Calculations on C46H26Cl6 [P-1] with r2SCAN+rVV10 shifted to the HSE06 gap yield an optical absorption coefficient for vertical transitions at a wavelength of 589 nm of 7.8 per μm.

Calculations on hexagonal La2O2S [P-3m1] (single point on the r2SCAN geometry) with HLE17 yield a theoretical E_g of 2.97 eV.

With DFT-r2SCAN, we obtain for FeRuAl2 [I4/mmm] a worst-axis ρ_0λ of 35.0 ×10⁻¹⁶ Ω m².

Calculations on Sc12Co6Si [Im-3] with DFT-r2SCAN yield a magnon bandwidth of 284 meV.

With r2SCAN+U shifted to the HSE06 gap, we obtain for RbCeCr2O8 [C2/m] a theoretical E_onset − E_g of 0.00 eV, a direct absorption onset at α = 10 μm⁻¹ of 1.87 eV, an optical absorption coefficient for vertical transitions at a wavelength of 589 nm of 12 per μm and a theoretical maximum power conversion efficiency of a 0.5 μm thick solar cell from direct absorption of 19.6 %.

Calculations on Zn_{i} migration in ZrO2 [P42/nmc] (tetragonal, neutral) with DFT-HSE06 (remark: The r2SCAN search in the smaller supercell gave a path whose top lies 0.3 eV above this path's highest saddle in that same cell; With this defect the whole of the smaller supercell can distort from the tetragonal structure, and fall in r2SCAN by 1.5 eV) yield an E_m in the (0 0 1) plane of 1.23 eV.

Calculations on ErPt3 [Pm-3m] with DFT-r2SCAN yield an EFG tensor eigenvalue V_zz for Pt of -9.32 ×10²¹ V/m² and a η_Q(Pt) of 0.00.

Calculations on Sr5AgZn2 [I4/mcm] with DFT-r2SCAN yield an EFG tensor eigenvalue V_zz for Ag of -5.43 ×10²¹ V/m², a η_Q(Ag) of 0.01, an EFG tensor eigenvalue V_zz for Zn of 1.83 ×10²¹ V/m², a η_Q(Zn) of 0.65, a magnitude of e²qQ/h at the Zn site of 5.40 MHz and a highest-frequency Zn NQR line of 1.51 MHz.

Calculations on TiMn3Ir2Al2 [P-4m2] with r2SCAN+SOC yield an Ir orbital magnetic moment (spin quantization axis along c) of 0.028 μB.

Calculations on LaScGe2O7 [C2] with DFT-r2SCAN yield an rms displacement of Ge along the a axis at 298 K of 0.066 Å, an rms displacement of Ge along the b axis at 298 K of 0.071 Å, an rms thermal displacement of Ge atoms parallel to c at 298 K of 0.065 Å, an rms displacement of O along the a axis at 298 K of 0.089 Å, an rms displacement of O along the b axis at 298 K of 0.091 Å and an rms thermal displacement of O atoms parallel to c at 298 K of 0.099 Å.

With DFT-HSE06, we obtain for the random-alloy phase of CdSnxSi1−xAs2 (x = 0.1) [I-42d] a theoretical E_g^SOC of 1.31 eV.

With r2SCAN with HSE06 band edges, we obtain for O on the N site in gamma-TaON (4i site at (0.05, 0, 0.86), under the growth conditions most favorable for the defect) (remark: further charges may be stable) a ΔE_f(q = 0) with the Fermi energy at the VBM of 0.65 eV.

Calculations on F replacing O in NaW2O5(AsO4) [P212121] (4a site (0.05, 0.75, 0.9), most favorable growth conditions for the defect) with r2SCAN with HSE06 band edges (remark: further charges may be stable) yield a formation energy ΔE_f with the Fermi level at the center of the bandgap of -0.67 eV.

Calculations on W replacing U in UO3 [Pm-3m] (assuming phase equilibrium with the bulk decomposition products) with r2SCAN with HSE06 band edges (remark: further charges may be stable; The perfect crystal gains by a distortion that a defect or a carrier set off in another calculation, so it is probably unstable at 0 K, and these numbers are for the undistorted form) yield a formation energy ΔE_f with the Fermi level at the center of the bandgap of 0.74 eV.

Calculations on LaIrPtGa2 [P4/nmm] with DFT-r2SCAN yield an EFG tensor eigenvalue V_zz for La of 0.85 ×10²¹ V/m², a magnitude of e²qQ/h at the La site of 4.25 MHz, a highest-frequency La NQR line of 0.912 MHz, an EFG tensor eigenvalue V_zz for Ir of 23.5 ×10²¹ V/m² and a η_Q(Ir) of 0.00.

Calculations on an As self-interstitial in CuAu-ordered GaSb0.5As0.5 [P-4m2] with DFT-HSE06 yield a (+/0) CTL above the VBM of 0.04 eV, a (+/0) CTL below the CBM of 0.62 eV, a (0/−) CTL above the VBM of 0.40 eV and a (0/−) CTL below the CBM of 0.26 eV.

With DFT-r2SCAN, we obtain for Ba4HfIr3O12 [R-3m] an EFG tensor eigenvalue V_zz for Hf of 4.41 ×10²¹ V/m², a magnitude of e²qQ/h at the Hf site of 359 MHz and a highest-frequency Hf NQR line of 77.0 MHz.

With DFT-HSE06, we obtain for Ti on the Mg site in MgTi2O2(PO4)2 [P21/c] (remark: further charges may be stable) a (+/0) CTL below the CBM of 0.70 eV.

Calculations on Co2MnO6 [C2/m] with r2SCAN+U+rVV10 yield an opposite-spin valence band edge below the VBM of 0.09 eV and a CBM offset between the two spin channels of 0.13 eV.

With DFT-r2SCAN, we obtain for Li3AgNp2Se6 [C2/m] a formation energy per atom of -1.39 eV per atom.

Calculations on AuAsSe [P21/c] with r2SCAN+rVV10 yield an EFG tensor eigenvalue V_zz for Au of 28.7 ×10²¹ V/m², a η_Q(Au) of 0.20, a magnitude of e²qQ/h at the Au site of 380 MHz and a highest-frequency Au NQR line of 191 MHz.

With r2SCAN+SOC, we obtain for ZrNi12 [I4/mmm] a magnetocrystalline anisotropy constant of -0.94 MJ/m³ and a magnetocrystalline anisotropy energy of -0.073 meV per magnetic atom.

Calculations on Sb replacing Ge in Sr2MgGe2O7 melilite (growth conditions most conducive to defect formation) with r2SCAN with HSE06 band edges yield a formation energy ΔE_f with the Fermi level at the center of the bandgap of 1.07 eV.

With DFT-r2SCAN, we obtain for Bi5In2O12 [C2/m] a single-crystal elastic constant C44 of 21.2 GPa and a single-crystal elastic constant C25 of -0.7 GPa.

Calculations on a Cu self-interstitial in CuNb3O8 [P21/c] with DFT-HSE06 (remark: further charges may be stable) yield a (+/0) CTL above the VBM of 1.39 eV and a (+/0) CTL below the CBM of 0.38 eV.

With DFT-r2SCAN, we obtain for Ta4Nb3Pt [P4/mmm] an EFG tensor eigenvalue V_zz for Ta of 1.59 ×10²¹ V/m², a η_Q(Ta) of 0.19, a magnitude of e²qQ/h at the Ta site of 122 MHz, a highest-frequency Ta NQR line of 26.0 MHz, an EFG tensor eigenvalue V_zz for Pt of 29.6 ×10²¹ V/m² and a η_Q(Pt) of 0.00.

With DFT-r2SCAN, we obtain for RuSi [P21/c] a first (lowest) plasmon energy of 22.77 eV and a hyperbolic bandwidth of 0.00 eV.

With DFT-HSE06, we obtain for Cr on Zn's site in wurtzite ZnO [P63mc] (remark: further charges may be stable) a no-phonon line energy for hole trapping by the defect in charge state +1 of 1.48 eV.

Calculations on RbAuBr2Cl [C2/m] with r2SCAN+rVV10 shifted to the HSE06 gap yield an index of refraction at 589 nm of 1.60.

Calculations on C22H28Br2N4O2PtS2 [P-1] with r2SCAN+rVV10 shifted to the HSE06 gap yield a direct absorption onset at α = 10 μm⁻¹ of 4.38 eV.

With DFT-r2SCAN, we obtain for Nb3Cr2Ru [P4/mmm] a magnon bandwidth of 352 meV.

With r2SCAN+SOC, we obtain for Ru2FeGa [P4/mmm] a Ru orbital magnetic moment (spin quantization axis along c) of 0.010 μB, a Fe orbital magnetic moment (spin quantization axis along c) of 0.060 μB, an orbital magnetic moment of ruthenium with spins along the a axis of 0.001 μB and an orbital magnetic moment of iron with spins along the a axis of 0.057 μB.